First-principles data

1. Pca2₁ ZrO2 with 3.12% Ba on cation sites, compensated by vacancies on 1.56% of O sites, uniform cation-plane-crossing switching path through Pbcm (oxygen crosses), (111) film, ε_biax = -1%, one quasirandom Zr31BaO63 cell: DFT (PBEsol) (remark: the same calculation in r2SCAN+rVV10 missed its lab check; real films switch at far lower fields) intrinsic coercive field from the maximum slope of the switching path, forward 15.7 MV/cm, intrinsic Ec from the steepest slope of the path (backward) 14.9 MV/cm
2. Pca2₁ Hf0.5Zr0.5O2 with 6.25% Y on cation sites, compensated by vacancies on 1.56% of O sites, (111) thin film, in-plane biaxial strain +1%, one Hf15Zr15Y2O63 quasirandom supercell, homogeneous ferroelectric switching along the polar/spacer layer-exchange path: r2SCAN+rVV10 (remark: this method missed its lab check; real films switch at far lower fields) intrinsic coercive field from the maximum slope of the switching path, forward 9.6 MV/cm, intrinsic Ec from the steepest slope of the path (backward) 7.8 MV/cm
3. polar orthorhombic (Pca21) HfO2 with Ce on 6.25% of the cation sites, (001) film at -1% biaxial strain, one quasi-random Hf30Ce2O64 cell, uniform polarization reversal through the tetragonal structure: r2SCAN meta-GGA (remark: the same calculation in r2SCAN+rVV10 missed its lab check; real films switch at far lower fields) intrinsic coercive field from the maximum slope of the switching path, forward 16.9 MV/cm, intrinsic Ec from the steepest slope of the path (backward) 16.3 MV/cm
4. polar orthorhombic (Pca21) Hf0.5Zr0.5O2 with In on 6.25% of the cation sites and Ta on 6.25% of the cation sites, stress-free, one quasi-random Hf14Zr14In2Ta2O64 cell, uniform polarization reversal through the tetragonal structure: DFT-LDA (remark: the same calculation in r2SCAN+rVV10 missed its lab check; real films switch at far lower fields) intrinsic coercive field from the maximum slope of the switching path, forward 14.0 MV/cm, intrinsic Ec from the steepest slope of the path (backward) 14.9 MV/cm
5. Pca2₁ HfO2 with 3.12% Ca on cation sites, compensated by vacancies on 1.56% of O sites, (111) thin film, in-plane biaxial strain -2%, one Hf31CaO63 quasirandom supercell, homogeneous ferroelectric switching along the polar/spacer layer-exchange path: DFT (PBEsol) (remark: the same calculation in r2SCAN+rVV10 missed its lab check; real films switch at far lower fields) intrinsic coercive field from the maximum slope of the switching path, forward 12.2 MV/cm, intrinsic Ec from the steepest slope of the path (backward) 8.9 MV/cm
6. polar orthorhombic (Pca2_1) Hf0.5Zr0.5O2, Al on 3.12% of cation sites, Y on 3.12% of cation sites, compensating O vacancies on 1.56% of O sites, fully relaxed at zero stress, one Hf15Zr15AlYO63 special quasirandom structure, uniform switching path that exchanges the polar and spacer layers: DFT (PBEsol) (remark: the same calculation in r2SCAN+rVV10 missed its lab check; another path to the same state is lower; real films switch at far lower fields) intrinsic coercive field from the maximum slope of the switching path, forward 15.9 MV/cm, intrinsic Ec from the steepest slope of the path (backward) 10.4 MV/cm
7. polar orthorhombic ZrO2 (space group 29) with a cation-site Ti fraction of 6.25%, (111) thin film, in-plane biaxial strain -2%, one Zr30Ti2O64 quasirandom supercell, homogeneous ferroelectric switching along the polar/spacer layer-exchange path: r2SCAN+rVV10 (remark: this method missed its lab check; real films switch at far lower fields) intrinsic coercive field from the maximum slope of the switching path, forward 8.3 MV/cm, intrinsic Ec from the steepest slope of the path (backward) 8.3 MV/cm
8. polar orthorhombic (Pca21) HfO2 with Y on 12.5% of the cation sites, Si on 6.25% of the cation sites and compensating vacancies on 3.12% of the O sites, stress-free, one quasi-random Hf26Y4Si2O62 cell, uniform polarization reversal with oxygen crossing the cation planes, through Pbcm: DFT-LDA (remark: the same calculation in r2SCAN+rVV10 missed its lab check; the polar phase is strongly distorted; real films switch at far lower fields) intrinsic coercive field from the maximum slope of the switching path, forward 20.9 MV/cm, intrinsic Ec from the steepest slope of the path (backward) 27.7 MV/cm
9. wurtzite-structure Al0.67Sc0.33N with 4.17% of its cation sites occupied by B, stress-free, single Al30Sc16B2N48 special quasirandom structure, collective polarization reversal through the hexagonal-BN-like intermediate: DFT (PBEsol) (remark: the same calculation in r2SCAN+rVV10 missed its lab check; real films switch at far lower fields) intrinsic coercive field from the maximum slope of the switching path, forward 12.2 MV/cm, intrinsic Ec from the steepest slope of the path (backward) 12.5 MV/cm
10. HfO2:(In,Ta) in the polar Pca2₁ phase, on 12.5% and 12.5% of cation sites respectively, stress-free, one Hf24In4Ta4O64 SQS, homogeneous ferroelectric reversal along the tetragonal-mediated path: DFT-LDA (remark: the same calculation in r2SCAN+rVV10 missed its lab check; the tetragonal structure is no minimum here, so the path may pass by others; real films switch at far lower fields) intrinsic coercive field from the maximum slope of the switching path, forward 15.9 MV/cm, intrinsic Ec from the steepest slope of the path (backward) 16.0 MV/cm
11. polar o-phase HfO2 with Zr on 75% of cation sites, the dopants occupying neighbouring cation planes one after another, perpendicular to the Pca2_1 c axis, tetragonal-phase-mediated homogeneous ferroelectric switching, Zr24Hf8O64 supercell, zero external stress: r2SCAN meta-GGA (remark: the same calculation in r2SCAN+rVV10 missed its lab check; real films switch at far lower fields) intrinsic coercive field from the maximum slope of the switching path, forward 12.3 MV/cm, intrinsic Ec from the steepest slope of the path (backward) 12.3 MV/cm
12. polar orthorhombic (Pca21) Hf0.5Zr0.5O2 with Y on 6.25% of the cation sites, Ce on 3.12% of the cation sites and compensating vacancies on 1.56% of the O sites, stress-free, one quasi-random Zr15Hf14Y2CeO63 cell, uniform polarization reversal with the polar and spacer layers swapping roles: DFT-LDA (remark: the same calculation in r2SCAN+rVV10 missed its lab check; real films switch at far lower fields) intrinsic coercive field from the maximum slope of the switching path, forward 9.2 MV/cm, intrinsic Ec from the steepest slope of the path (backward) 6.5 MV/cm
13. Pca2₁ Hf0.5Zr0.5O2 with 6.25% La on cation sites, compensated by vacancies on 1.56% of O sites, (001) thin film, in-plane biaxial strain -3%, one Hf15Zr15La2O63 quasirandom supercell, homogeneous ferroelectric switching along the polar/spacer layer-exchange path: DFT (PBEsol) (remark: the same calculation in r2SCAN+rVV10 missed its lab check; real films switch at far lower fields) intrinsic coercive field from the maximum slope of the switching path, forward 10.7 MV/cm, intrinsic Ec from the steepest slope of the path (backward) 4.4 MV/cm
14. Pca2₁ HfO2 with 12.5% Yb on cation sites, compensated by vacancies on 3.12% of O sites, stress-free, one Hf28Yb4O62 SQS, homogeneous ferroelectric reversal along the tetragonal-mediated path: DFT-LDA (remark: the same calculation in r2SCAN+rVV10 missed its lab check; real films switch at far lower fields) intrinsic coercive field from the maximum slope of the switching path, forward 7.9 MV/cm, intrinsic Ec from the steepest slope of the path (backward) 5.9 MV/cm
15. Zr-doped wurtzite GaN with Zr on 18.8% of cation sites and charge-compensating vacancies on 6.25% of cation sites, stress-free, single Ga36Zr9N48 special quasirandom structure, collective polarization reversal through the hexagonal-BN-like intermediate: DFT (PBEsol) (remark: the same calculation in r2SCAN+rVV10 missed its lab check; includes an atom's hop to another site; real films switch at far lower fields) intrinsic coercive field from the maximum slope of the switching path, forward 39.0 MV/cm, intrinsic Ec from the steepest slope of the path (backward) 25.4 MV/cm
16. polar orthorhombic (Pca2_1) Hf0.5Zr0.5O2, Al on 6.25% of cation sites, Ce on 3.12% of cation sites, compensating O vacancies on 1.56% of O sites, fully relaxed at zero stress, one Zr15Hf14Al2CeO63 special quasirandom structure, uniform switching path that exchanges the polar and spacer layers: DFT-LDA (remark: the same calculation in r2SCAN+rVV10 missed its lab check; real films switch at far lower fields) intrinsic coercive field from the maximum slope of the switching path, forward 9.1 MV/cm, intrinsic Ec from the steepest slope of the path (backward) 10.3 MV/cm
17. HfO2 (Pca2₁), (001) film, -2% biaxial strain, homogeneous switching via the tetragonal phase: DFT-LDA (remark: the same calculation in r2SCAN+rVV10 missed its lab check; real films switch at far lower fields) intrinsic coercive field from the maximum slope of the switching path, forward 20.1 MV/cm, intrinsic Ec from the steepest slope of the path (backward) 20.0 MV/cm
18. wurtzite-structure Al0.67Sc0.33N with 16.7% of its cation sites occupied by Ga, (0001) film, +1% biaxial strain, Al24Sc16Ga8N48 SQS cell, homogeneous polarization switching via the h-BN-like structure: r2SCAN meta-GGA (remark: the same calculation in r2SCAN+rVV10 missed its lab check; real films switch at far lower fields) intrinsic coercive field from the maximum slope of the switching path, forward 20.5 MV/cm, intrinsic Ec from the steepest slope of the path (backward) 20.5 MV/cm
19. polar orthorhombic (Pca21) Hf0.5Zr0.5O2 with Ga on 12.5% of the cation sites and Nb on 12.5% of the cation sites, stress-free, one quasi-random Hf12Zr12Ga4Nb4O64 cell, uniform polarization reversal through the tetragonal structure: r2SCAN+rVV10 (remark: this method missed its lab check; the tetragonal structure is distorted; real films switch at far lower fields) intrinsic coercive field from the maximum slope of the switching path, forward 5.5 MV/cm, intrinsic Ec from the steepest slope of the path (backward) 23.7 MV/cm
20. wurtzite-structure AlN with 33.3% of its cation sites occupied by In, (0001) film, +3% biaxial strain, Al32In16N48 SQS cell, homogeneous polarization switching via the h-BN-like structure: DFT-LDA (remark: the same calculation in r2SCAN+rVV10 missed its lab check; real films switch at far lower fields) intrinsic coercive field from the maximum slope of the switching path, forward 27.0 MV/cm, intrinsic Ec from the steepest slope of the path (backward) 27.7 MV/cm
21. polar orthorhombic (Pca2_1) Hf0.5Zr0.5O2, Al on 3.12% of cation sites, Ga on 3.12% of cation sites, compensating O vacancies on 1.56% of O sites, fully relaxed at zero stress, one Hf15Zr15AlGaO63 special quasirandom structure, uniform switching path that exchanges the polar and spacer layers: r2SCAN+rVV10 (remark: this method missed its lab check; real films switch at far lower fields) intrinsic coercive field from the maximum slope of the switching path, forward 8.3 MV/cm, intrinsic Ec from the steepest slope of the path (backward) 6.4 MV/cm
22. wurtzite-structure GaN with 16.7% of its cation sites occupied by B, (0001) film, -2% biaxial strain, Ga40B8N48 SQS cell, homogeneous polarization switching via the h-BN-like structure: r2SCAN+rVV10 (remark: this method missed its lab check; real films switch at far lower fields) intrinsic coercive field from the maximum slope of the switching path, forward 45.1 MV/cm, intrinsic Ec from the steepest slope of the path (backward) 42.8 MV/cm
23. ZrO2:(Y,Ta) in the polar Pca2₁ phase, on 6.25% and 6.25% of cation sites respectively, uniform cation-plane-crossing switching path through Pbcm (oxygen crosses), (001) film, ε_biax = +2%, one quasirandom Zr28Y2Ta2O64 cell: r2SCAN meta-GGA (remark: the same calculation in r2SCAN+rVV10 missed its lab check; real films switch at far lower fields) intrinsic coercive field from the maximum slope of the switching path, forward 14.9 MV/cm, intrinsic Ec from the steepest slope of the path (backward) 14.9 MV/cm
24. AlN (wurtzite), Zn content 16.7% and Si content 16.7% of cation sites, stress-free, single Al32Zn8Si8N48 special quasirandom structure, collective polarization reversal through the hexagonal-BN-like intermediate: DFT (PBEsol) (remark: the same calculation in r2SCAN+rVV10 missed its lab check; real films switch at far lower fields) intrinsic coercive field from the maximum slope of the switching path, forward 35.6 MV/cm, intrinsic Ec from the steepest slope of the path (backward) 35.6 MV/cm